crystal, space group, case, theory, remark, result
θ-CuAl2, I4/mcm, r2SCAN structure, HSE06 hybrid DFT, -, "product of bulk resistivity and electron mean free path for current along a, with constant mean free path 8.29 ×10⁻¹⁶ Ω m²; (ρ₀λ)_c, constant mean free path 6.77 ×10⁻¹⁶ Ω m²; resistivity times electron mean free path (same λ for all states, from the directional mean of the conductivity) 7.71 ×10⁻¹⁶ Ω m²"
A15 PtNb3, -, r2SCAN-relaxed structure, HSE06 hybrid DFT, the lattice has imaginary phonons at 295 K in one or more functionals, "product of bulk resistivity and electron mean free path, ρ₀λ, for constant mean free path 14.7 ×10⁻¹⁶ Ω m²"
orthorhombic Pd2As, Cmc21, "DFT-r2SCAN optimised structure, a0 < c0 < b0", r²SCAN + spin-orbit coupling, -, "product of bulk resistivity and electron mean free path for current along a, with constant mean free path 25.5 ×10⁻¹⁶ Ω m²; resistivity–mean free path product for transport along b, constant-λ approximation 25.1 ×10⁻¹⁶ Ω m²; (ρ₀λ)_c, constant mean free path 26.8 ×10⁻¹⁶ Ω m²; resistivity times electron mean free path (same λ for all states, from the directional mean of the conductivity) 25.8 ×10⁻¹⁶ Ω m²"
Ir2P, Fm-3m, r2SCAN structure, LAK, the lattice has imaginary phonons at 295 K in one or more functionals, "product of bulk resistivity and electron mean free path, ρ₀λ, for constant mean free path 9.16 ×10⁻¹⁶ Ω m²"
cubic Pd3YS4, Pm-3n, r2SCAN-relaxed structure, r2SCAN meta-GGA, -, "product of bulk resistivity and electron mean free path, ρ₀λ, for constant mean free path 27.7 ×10⁻¹⁶ Ω m²"
cubic PbCa3, Pm-3m, r2SCAN-relaxed structure, DFT (PBEsol), "it has a gap, or nearly one, in some functional, so may be no metal; the lattice has imaginary phonons at 295 K in one or more functionals", "product of bulk resistivity and electron mean free path, ρ₀λ, for constant mean free path 101 ×10⁻¹⁶ Ω m²"
Ca3TlN, Pm-3m, r2SCAN structure, LAK, -, "product of bulk resistivity and electron mean free path, ρ₀λ, for constant mean free path 17.1 ×10⁻¹⁶ Ω m²"
B2 BeTi, -, r2SCAN-relaxed structure, HSE06 hybrid DFT, it may really have a gap in this method, "product of bulk resistivity and electron mean free path, ρ₀λ, for constant mean free path 31.6 ×10⁻¹⁶ Ω m²"
LuCd3, Cmcm, "r2SCAN structure, axes c < a < b", DFT (PBEsol), -, "product of bulk resistivity and electron mean free path for current along a, with constant mean free path 21.8 ×10⁻¹⁶ Ω m²; resistivity–mean free path product for transport along b, constant-λ approximation 16.8 ×10⁻¹⁶ Ω m²; (ρ₀λ)_c, constant mean free path 11.3 ×10⁻¹⁶ Ω m²; resistivity times electron mean free path (same λ for all states, from the directional mean of the conductivity) 15.5 ×10⁻¹⁶ Ω m²"
B20 CoSi, P213, r2SCAN structure, DFT (PBEsol), -, "product of bulk resistivity and electron mean free path, ρ₀λ, for constant mean free path 99.9 ×10⁻¹⁶ Ω m²"
tetragonal GaPt3, I4/mcm, r2SCAN-relaxed structure, DFT (PBEsol), the lattice has imaginary phonons at 295 K in one or more functionals, "product of bulk resistivity and electron mean free path for current along a, with constant mean free path 12.3 ×10⁻¹⁶ Ω m²; (ρ₀λ)_c, constant mean free path 15.3 ×10⁻¹⁶ Ω m²; resistivity times electron mean free path (same λ for all states, from the directional mean of the conductivity) 13.2 ×10⁻¹⁶ Ω m²"
tetragonal Bi2Pd2Sr, P4/nmm, r2SCAN-relaxed structure, LAK, "without dispersion, so weakly bound layers or chains may lie too far apart", "product of bulk resistivity and electron mean free path for current along a, with constant mean free path 15.0 ×10⁻¹⁶ Ω m²; (ρ₀λ)_c, constant mean free path 54.7 ×10⁻¹⁶ Ω m²; resistivity times electron mean free path (same λ for all states, from the directional mean of the conductivity) 19.8 ×10⁻¹⁶ Ω m²"